Simulation summary

monolayer Sb2Te3/Sb(0001) interface by r2SCAN+rVV10 -> unrelaxed work of adhesion 0.364 J m-2, interlayer distance 2.90 Å, WF of the contact 4.18 eV, vacuum level shift on adding the 2D layer 0.0247 eV